Crystal, Symmetry, Method, Result
CsOs(PO4)2, "P-3, trigonal", r2SCAN, cesium 5p occupation number per atom 6.0; band center ε_5p − E_VBM of occupied Cs states -6.20 eV; osmium 5d occupation number per atom 5.3; band center ε_5d − E_VBM of occupied Os states -4.61 eV; phosphorus 3p occupation number per atom 1.1; band center ε_3p − E_VBM of occupied P states -6.03 eV
BiMgO3, "P2_1/c, monoclinic", r2SCAN, bismuth 6s occupation number per atom 1.4; band center ε_6s − E_VBM of occupied Bi states -8.87 eV; bismuth 6p occupation number per atom 1.2; band center ε_6p − E_VBM of occupied Bi states -4.31 eV; oxygen 2p occupation number per atom 5.1; band center ε_2p − E_VBM of occupied O states -2.75 eV
CaLa2AlN, "P4/mmm, tetragonal", r²SCAN+rVV10, nitrogen 2p occupation number per atom 4.2; E_F-referenced center of mass of the occupied N 2p partial DOS -2.76 eV
LaMgCu2Zn2, "P-3m1, trigonal", r2SCAN, zinc 3d occupation number per atom 10; E_F-referenced center of mass of the occupied Zn 3d partial DOS -7.40 eV